{"compound": "MnZn2", "space_group": "I4/mmm, #139", "system": "(103) surface", "method": "r²SCAN", "specific surface energy [J/m^2]": 1.1}
{"compound": "ullmannite-type IrSbSe", "space_group": "P2_13, #198", "method": "r²SCAN+rVV10", "density [g cm⁻³]": 10.92, "ΔE vs. competing phases [meV per atom]": -129, "cohesive energy [eV atom⁻¹]": 4.92, "expt.": "density = 11.04 g/cm³ (pyrite type, 298 K, ordered, X-ray density)"}
{"compound": "Y2Cu3As4", "space_group": "P4/nmm", "method": "r²SCAN+rVV10", "ΔH_f [eV atom⁻¹]": -0.8}
{"compound": "Sr7Tc8O24", "space_group": "P-4m2, #115", "method": "r²SCAN", "maximum on-site magnetic moment [μB]": 1.27, "μ_0M_s [T]": 0.00, "absolute DOS spin polarization at E_F [%]": 0.00, "energy by which FM order is favored over the best competing order [meV per magnetic atom]": -332}
{"compound": "Co3In2P4", "space_group": "I4/mmm", "method": "r²SCAN+rVV10", "magnetization M [μB/atom]": 0.0}
{"compound": "MnPd2Au2", "space_group": "C2/m, #12", "system": "double counting: fixed, bands: r2scan, kelvin: 600", "method": "r²SCAN+DMFT at 600 K with a fixed double counting", "magnetic-ion character at the poorer band edge in DMFT, set to 0 if gapless or if a wide band determines the gap [%]": 0.00, "DMFT lasting moment m averaged over the Mn sites [μB]": 4.05}
{"compound": "BaMnFe4O8", "space_group": "P-31m, #162", "method": "HSE06", "remark": "the magnetic order is undecided", "magnetization M [μB/atom]": 0.4}
{"compound": "ZrTiVMn3", "space_group": "P-3m1, #164", "method": "r²SCAN", "density [g cm⁻³]": 6.44, "ΔE vs. competing phases [meV per atom]": 14, "cohesive energy [eV atom⁻¹]": 4.27, "total density of states (TDOS) at E_F [per eV per atom]": 0.64}